Calculated properties

Q: What does hybrid DFT (HSE06) give for tantalum on the hafnium site in monoclinic HfO2 (charge 0, spin 1/2, about C1 symmetry, nucleus: Hf with 7 O at 2.05 to 2.25 Å, 3.44 Å from the atom with the most spin) (remark: hardly checked against measurements for such a metal; the isotropic part lacks core polarization)?
A: The Hf-177 isotropic HFCC is 9.51 MHz and the ¹⁷⁷Hf dipolar HFC A_dip (A∥ = A_iso + 2A_dip) is 0.29 MHz.